Computed values

With PBEsol, we obtain for ThAl2Pt (Cmcm) an enthalpy of formation of -0.81 eV atom⁻¹.